Within r2SCAN+SOC, Y$_{6}$CaSe$_{8}$ [Fm$\bar{3}$m, cubic] is found to have a density of states N(E) averaged over approximately E$_{F}$ ± 0.4 eV of 0.262 states/eV per atom.

The point defect Cd$_{Si}$ in B27 TiSi (on 1 of 16 sublattice sites) was studied in HSE03+SOC, where its density of states N(E) averaged over approximately E$_{F}$ ± 0.4 eV equals 0.375 states/eV per atom.

Within HISS, Sn$_{2}$Au$_{5}$Sb$_{2}$ [C2/m, monoclinic] is found to have a density of states N(E) averaged over approximately E$_{F}$ ± 0.4 eV of 0.315 states/eV per atom.

Within DFT-PBEsol, P substituting for Se in Zr5Pb3Se [P63/mcm] (1 in 4) is found to have a density of states N(E) averaged over approximately E$_{F}$ ± 0.4 eV of 0.517 states/eV per atom.

A15 Mo$_{3}$Ge was studied in DFT (LDA), where its density of states N(E) averaged over approximately E$_{F}$ ± 0.4 eV equals 0.518 states/eV per atom.

Within DFT-HSE06, the point defect P$_{B}$ in Pt$_{2}$SrB [P3$_{2}$12, trigonal] (on 1 of 9 sublattice sites) is found to have a density of states N(E) averaged over approximately E$_{F}$ ± 0.4 eV of 0.277 states/eV per atom.

Within DFT-PBEsol, InGa$_{4}$Fe [I4/mcm, tetragonal] is found to have a density of states N(E) averaged over approximately E$_{F}$ ± 0.4 eV of 0.596 states/eV per atom, a spin polarization around the Fermi energy of -31.42 % and a maximum atom-resolved spin moment of 1.080 Bohr magnetons.

Within r2SCAN+rVV10, the point defect Mn$_{Bi}$ in BiSn$_{2}$Au$_{6}$ [C2/c, monoclinic] (on 1 of 4 sublattice sites) is found to have a density of states N(E) averaged over approximately E$_{F}$ ± 0.4 eV of 0.357 states/eV per atom, a spin polarization around the Fermi energy of -0.94 %, a M$_{tot}$ per cell of 4.392 Bohr magnetons and a maximum atom-resolved spin moment of 4.426 Bohr magnetons.